Calculated properties

[PBEsol ΔSCF on r2SCAN+rVV10 geometries] SiO₂(101) (α-cristobalite, single SiOH: 4.9 nm⁻²), C atom (in C4H12N2Sn; bonded to 3 H and N; C-N 1.44 Å) of the adsorbed product of the step O-Sn(NMe2)3* + H → O-Sn(NMe2)2* + HNMe2 (earlier: Sn(NMe2)4 binds at O-H and loses NMe2 as HNMe2), θ = 0.61 nm⁻² (remark: not checked against measurements; the product may have lower forms): C 1s XPS peak shift in binding energy, referenced to the C site bonded to 3 H and N in the gas-phase TDMASn precursor = 0.55 eV
[PBEsol ΔSCF on r2SCAN+rVV10 geometries] Ru(0001) with one hcp-bound O atom per four top-layer Ru atoms (2×2 periodicity), C atom (in C14H17Ru; bonded to 3 C and Ru; one of 2 alike) of the adsorbed product of the step Ru(EtCp)2 → C14H17Ru* + H* (Ru(EtCp)2 dissociates at a C-H bond of an ethyl's CH3), θ = 0.99 nm⁻² (remark: not checked against measurements; the product may have lower forms; the hole is probably overscreened in this small cell): core-level C 1s binding-energy shift (relative to C bonded to 3 C and Ru in gaseous Ru(EtCp)2, after adding the adsorbate-free surface's work function) = 0.04 eV
[r2SCAN ΔSCF on r2SCAN+rVV10 geometries] hydroxylated (1̄11) surface of monoclinic HfO₂ with 2.3 terminal and 2.3 bridging OH groups per nm², C atom (in C11H13Hf; bonded to H, 2 C and Hf; one of 10 alike) of the adsorbed product of the step O-H* + HfCp2Me2 → O-Hf(C5H5)2Me* + CH4, θ = 0.76 nm⁻² (remark: not checked against measurements; the product may have lower forms): core-level C 1s binding-energy shift (relative to C bonded to H, 2 C and Hf in gaseous HfCp2Me2) = -0.51 eV, initial-state part of the C 1s shift (relative to C bonded to H, 2 C and Hf in gaseous HfCp2Me2) = 0.35 eV, final-state (screening) part of the C 1s shift (relative to C bonded to H, 2 C and Hf in gaseous HfCp2Me2) = -0.86 eV
[HSE06 ΔSCF on r2SCAN+rVV10 geometries] clean Si(100)-p(2×2) with buckled dimers, C atom (in CO; bonded to O, and to Si of the surface) of reacted Mo(CO)6 (split into C5MoO5 (on Si) and CO (on Si)), θ = 0.85 nm⁻² (remark: not checked against measurements; other products may be lower; less sure, as electrons probably drifted into a level that the hole pulls down): core-level C 1s binding-energy shift (relative to C bonded to O and Mo in gaseous hexacarbonylmolybdenum) = -1.45 eV
[r2SCAN ΔSCF on r2SCAN+rVV10 geometries] clean α-Al₂O₃(0001), C atom (in C2H7OSi; bonded to 3 H and Si; one of 2 alike) of reacted SiMe3(OH) (split into C2H7OSi (on Al and O) and CH3 (on Al)), θ = 0.73 nm⁻² (remark: not checked against measurements; other products may be lower): core-level C 1s binding-energy shift (relative to C bonded to 3 H and Si in gaseous SiMe3(OH)) = -0.32 eV, initial-state part of the C 1s shift (relative to C bonded to 3 H and Si in gaseous SiMe3(OH)) = 0.65 eV, final-state (screening) part of the C 1s shift (relative to C bonded to 3 H and Si in gaseous SiMe3(OH)) = -0.97 eV
[r2SCAN ΔSCF on r2SCAN+rVV10 geometries] 0.5 ML O(3-fold hollow)/Mo(110)-(2×1), C atom (in CH3; bonded to 3 H, and to 3 Mo of the surface) of reacted AlMe3 (split into C2H6Al (on O) and CH3 (on Mo)), θ = 0.89 nm⁻² (remark: not checked against measurements; other products may be lower): ΔBE(C 1s) vs. C bonded to 3 H and Al in AlMe3(g) (adsorbate-free surface work function added) = -0.65 eV, initial-state part of the C 1s shift (relative to C bonded to 3 H and Al in gaseous AlMe3, after adding the adsorbate-free surface's work function) = 2.39 eV, final-state (screening) part of the C 1s shift (relative to C bonded to 3 H and Al in gaseous AlMe3, after adding the adsorbate-free surface's work function) = -3.04 eV